Task: estimate the r2SCAN+D3(BJ) result for GaBr2I [#2].
Answer: lowest optical phonon at the zone centre (negative if imaginary) 28.00 cm⁻¹

Q: What does DFT (LDA) give for MgHfPtZn [#216]?
A: The lowest optical phonon at the zone centre (negative if imaginary) is 111.4 cm⁻¹.

Task: estimate the PET-OMat-S (machine-learned potential) result for Pt3IrSi2 [#8].
Answer: lowest optical phonon at the zone centre (negative if imaginary) 104.5 cm⁻¹

Task: estimate the PET-OMat-S (machine-learned potential) result for W3Te4 [#176] (under uniaxial strain of +1.5% in the [1-100] direction).
Answer: lowest optical phonon at the zone centre (negative if imaginary) 44.72 cm⁻¹

Q: What does DFT (r2SCAN) give for La2YFe3Si6 [#12]?
A: The lowest optical phonon at the zone centre (negative if imaginary) is 103.3 cm⁻¹.

Task: estimate the PET-MAD-S 1.6 (machine-learned potential) result for BaHfIrAl [#216].
Answer: lowest optical phonon at the zone centre (negative if imaginary) 88.45 cm⁻¹

Q: What does DFT (r2SCAN) give for LiBiS2 [R-3m]?
A: The lowest optical phonon at the zone centre (negative if imaginary) is -91.81 cm⁻¹, the mean electronic relative permittivity is 6.526, the long-wavelength refractive index (mean over directions) is 2.554 and the birefringence (extraordinary less ordinary index) is -0.853.

Q: What does PET-MAD-S 1.6 (machine-learned potential) give for ordered W0.75Mo0.25N [#6]?
A: The lowest optical phonon at the zone centre (negative if imaginary) is 80.73 cm⁻¹.

Q: What does PET-MAD-S 1.6+D3(BJ) (machine-learned potential) give for Ag2SnGeBr6 [R3] (-4.5% uniaxial strain along [0001])?
A: The lowest optical phonon at the zone centre (negative if imaginary) is 24.51 cm⁻¹.

Q: What does hybrid DFT (HSE06) give for TiRhAg [C2/c]?
A: The lowest optical phonon at the zone centre (negative if imaginary) is 69.18 cm⁻¹.

Task: estimate the r2SCAN+D3(BJ) result for BI3 [#176].
Answer: lowest optical phonon at the zone centre (negative if imaginary) 26.81 cm⁻¹

Q: What does DFT-PBEsol give for stannite Cu2ZnSiTe4 (+2.4% equibiaxial strain in (100), other strain components zero)?
A: The lowest optical phonon at the zone centre (negative if imaginary) is 57.11 cm⁻¹.

Q: What does DFT (r2SCAN) give for Na2BeGeSe3S [#1]?
A: The lowest optical phonon at the zone centre (negative if imaginary) is 67.07 cm⁻¹, the mean electronic relative permittivity is 5.080 and the long-wavelength refractive index (mean over directions) is 2.254.

Q: What does DFT-PBEsol give for Mo3AlGa2Sb3 [#42]?
A: The lowest optical phonon at the zone centre (negative if imaginary) is 106.0 cm⁻¹.

Q: What does DFT-PBEsol give for CdZn2SeTe2 [#3] (under uniaxial strain of +2.4% in the [010] direction)?
A: The lowest optical phonon at the zone centre (negative if imaginary) is 22.99 cm⁻¹.

Q: What does DFT-PBEsol give for BaCdAgGe2 [#119]?
A: The lowest optical phonon at the zone centre (negative if imaginary) is 49.74 cm⁻¹, the resistivity from phonons at 300 K (in the basal plane) is 22.79 μΩ cm, the resistivity from phonons at 300 K (along c) is 21.14 μΩ cm, the electron-phonon coupling constant λ is 0.400 and the electrons' mean free path at 300 K is 9.987 nm.

Task: estimate the DFT (r2SCAN) result for Sr2Se3 [#109] (pressurized to 2 GPa).
Answer: lowest optical phonon at the zone centre (negative if imaginary) 23.25 cm⁻¹

Q: What does DFT (r2SCAN) give for Cs3RbCu2P2 [#6] (-3.6% equibiaxial strain in (100), other strain components zero)?
A: The lowest optical phonon at the zone centre (negative if imaginary) is 44.56 cm⁻¹.

Task: estimate the DFT (r2SCAN) result for SiGe [P-4m2].
Answer: lowest optical phonon at the zone centre (negative if imaginary) 83.48 cm⁻¹, mean lattice thermal conductivity at 300 K 44.49 W/(m K), lattice thermal conductivity across the c axis at 300 K 50.18 W/(m K), lattice thermal conductivity along the c axis at 300 K 33.11 W/(m K) and mean lattice thermal conductivity at 300 K with a single isotope of each element 50.54 W/(m K)

Task: estimate the DFT (r2SCAN) result for CuZnAs [#186] ((11-20) in-plane biaxial strain of +0.8%).
Answer: lowest optical phonon at the zone centre (negative if imaginary) 37.36 cm⁻¹

Task: estimate the DFT-PBEsol result for GeTi2SiSb2 [#115].
Answer: lowest optical phonon at the zone centre (negative if imaginary) 117.6 cm⁻¹, resistivity from phonons at 300 K (in the basal plane) 15.98 μΩ cm, resistivity from phonons at 300 K (along c) 53.73 μΩ cm, electron-phonon coupling constant λ 0.278 and electrons' mean free path at 300 K 8.563 nm

Q: What does r2SCAN+rVV10 give for MoTlOCl4 [#5] ((100) in-plane biaxial strain of -0.75%)?
A: The lowest optical phonon at the zone centre (negative if imaginary) is 37.18 cm⁻¹.

Q: What does PET-MAD-S 1.6 (machine-learned potential) give for CsK2BiF6 [R3]?
A: The lowest optical phonon at the zone centre (negative if imaginary) is 57.31 cm⁻¹.

Q: What does PET-OMat-S (machine-learned potential) give for Ca2BiBr [#166] (under uniaxial strain of +2% in the [0001] direction)?
A: The lowest optical phonon at the zone centre (negative if imaginary) is 10.89 cm⁻¹.

Q: What does LDA+U give for AgCuAl2O4 [#187] ((0001) in-plane biaxial strain of -3.6%)?
A: The lowest optical phonon at the zone centre (negative if imaginary) is 58.71 cm⁻¹, the mean electronic relative permittivity is 5.561, the long-wavelength refractive index (mean over directions) is 2.358 and the birefringence (extraordinary less ordinary index) is -0.166.

Q: What does PET-OMAD-S (machine-learned potential) give for AgCu2AsS4 [#121]?
A: The lowest optical phonon at the zone centre (negative if imaginary) is 40.52 cm⁻¹, the mean lattice thermal conductivity at 300 K is 1.894 W/(m K), the lattice thermal conductivity across the c axis at 300 K is 2.041 W/(m K), the lattice thermal conductivity along the c axis at 300 K is 1.600 W/(m K) and the mean lattice thermal conductivity at 300 K with a single isotope of each element is 1.900 W/(m K).

Q: What does DFT (r2SCAN) give for Sr2MgSb2 [#36] (ε = -2.4% along [001], all other strain components zero)?
A: The lowest optical phonon at the zone centre (negative if imaginary) is 62.08 cm⁻¹.

Q: What does MACE-MPA-0 (machine-learned potential) give for W2SO5 [P4mm] (+1% biaxial strain in the (110) plane) (remark: doubtful: it relaxed to a cell whose proportions differ from the given one's by over 8%)?
A: The lowest optical phonon at the zone centre (negative if imaginary) is -42.14 cm⁻¹.

Q: What does hybrid DFT (HSE06) give for IrGe2 [#191]?
A: The lowest optical phonon at the zone centre (negative if imaginary) is -110.3 cm⁻¹.

Task: estimate the DFT-PBEsol result for Cu2ThSb2 [#164].
Answer: lowest optical phonon at the zone centre (negative if imaginary) 33.79 cm⁻¹

Q: What does DFT-PBEsol give for CoPt2Pd2 [#107] (at the lattice parameters of CoPt2Ni2)?
A: The lowest optical phonon at the zone centre (negative if imaginary) is 100.9 cm⁻¹.

Task: estimate the rVV10 result for Zr2SnS2Se4 [#156].
Answer: lowest optical phonon at the zone centre (negative if imaginary) 21.28 cm⁻¹